Simulation summary

SnGe₂SeTe₂(11-20) surface (P3m1), film 6.4 angstroms in thickness
functional: DFT (LDA)
remark: doubtful: the cell's symmetry or starting geometry may have kept it from a lower structure
IP: 4.9 eV

Cd2AsBr (P3m1), (11-20) surface, 4.2 Å film
functional: DFT-PBE
IP: 5.3 eV

SnBiSbTe₄, two-dimensional crystal
functional: HSE06@PBE
IP: 5.2 eV

GeBi2Te4, S substituting for Te (next to 3 Bi) in a sheet, 1 in 16
functional: DFT-r2SCAN
remark: doubtful
IP: 4.9 eV

Cd₂ZnS₂Se(010) surface (Imm2), film 12.1 angstroms in thickness
functional: PBEsol+D3(BJ)
IP: 5.8 eV

2H-stannic sulfide (P-3m1), two-dimensional crystal, 4 layers thick
functional: DFT (LDA)
IP: 6.7 eV
experimental value: SnS2 (P-3m1): ionisation energy 6.44 eV (single crystal, 300 K, slight surface contamination, possible band bending, XPS)

Sb₂Te₃ (diantimony tritelluride) (R-3m), two-dimensional crystal, 1 monolayer
functional: DFT (LDA)
IP: 5.1 eV

InAlPAs(11-20) surface (R3m), film 6.1 angstroms in thickness
functional: DFT-PBEsol
IP: 5.3 eV

Ga₂SeS, two-dimensional crystal
functional: DFT-r2SCAN
remark: doubtful
IP: 6.4 eV

β-trisilicon tetranitride(0001) surface (P6₃/m), film 5.8 angstroms in thickness
functional: DFT-PBEsol
IP: 6.2 eV

InGaN2 (P3m1), (11-20) surface, 6.7 Å film
functional: DFT-PBEsol
IP: 5.5 eV

beta-GaSe (P63/mmc), sheet, 2 layers
functional: PBE0@PBE
IP: 6.2 eV
experimental value: GaSe (phase not stated): ionisation energy 5.4 eV

Cd₂STe(11-20) surface (P3m1), film 6.5 angstroms in thickness
functional: DFT-PBE
IP: 5.6 eV

ZrSSe, sheet
functional: DFT-PBEsol
IP: 5.8 eV

WSeTe (P-3m1), two-dimensional crystal, 1 monolayer
functional: HSE06@PBE
remark: doubtful
IP: 5.4 eV

Li2HCl (R-3m), (10-10) surface, 4.8 Å film
functional: PBE+D3(BJ)
IP: 5.4 eV

In₅GaSe₆, two-dimensional crystal
functional: PBE0@PBE
remark: doubtful
IP: 6.7 eV

HfSiO4 (Cmmm), (010) surface, 6.5 Å film
functional: DFT-PBE
IP: 7.6 eV

ilmenite cadmium metatitanate(10-11) surface, film 17.4 angstroms in thickness
functional: DFT-r2SCAN
IP: 6.4 eV

portlandite (CaH₂O₂), two-dimensional crystal, 4 layers thick
functional: vdW-DF-cx
IP: 4.8 eV

BeZnS₂(11-20) surface (R3m), film 9.0 angstroms in thickness
functional: DFT-PBE
IP: 6.2 eV

GaAlAs₂(11-20) surface (P3m1), film 4.0 angstroms in thickness
functional: DFT-PBEsol
IP: 5.7 eV

BiTeI (bismuth tellurium iodide) (P3m1), two-dimensional crystal, 3 layers thick
functional: r2SCAN+D3(BJ)
remark: doubtful
IP: 4.9 eV

stishovite (SiO2) (P42/mnm), (110) surface, 14.8 Å film
functional: HSE06@PBE
IP: 9.3 eV
experimental value: SiO2 (amorphous): ionisation energy 9.4 eV